DFT results

r²SCAN molecular dynamics run on MgO(100) after 5.7 per nm² O-to-2 F replacements on the bare surface, recoil ejection of Mg from the surface, Mg kicked along the outward surface normal with 13.44 eV, bonded by 1 Mg-O and 4 Mg-F bonds, 0.16 Å beneath the topmost atom, 1.41 nm² supercell, T = 0 K, single trajectory finished: kinetic energy of Mg along the surface normal at t = 5.29 fs = 12.44 eV, kinetic energy of Mg along the surface normal at t = 10.91 fs = 10.28 eV, kinetic energy of Mg along the surface normal at t = 16.14 fs = 8.01 eV, kinetic energy of Mg along the surface normal at t = 23.41 fs = 5.66 eV, kinetic energy of Mg along the surface normal at t = 32.16 fs = 3.83 eV, kinetic energy of Mg along the surface normal at t = 40.87 fs = 2.77 eV